DFT results

Q: What does r2SCAN+rVV10 give for beryllium tin telluride (Be₈SnTe₁₀) in No. 17?
A: The density is 5.23 g/cm³, the energy above competing phases is 23 meV/atom and the cohesive energy is 3.53 eV/atom.

Q: What does r²SCAN give for the (102) surface of sodium silver oxide (Na₄Ag₂O) in No. 129?
A: The surface energy is 0.29 J/m2.

Q: What does r²SCAN give for CsGaP2 in Cmme?
A: The shear modulus is 17 GPa and the Young's modulus is 43 GPa.

Q: What does Slack's formula on r2SCAN's elastic constants give for B6 O12 W1 in No. 148?
A: The lattice thermal conductivity at 300 K by Slack's formula is 1.8 W/(m K).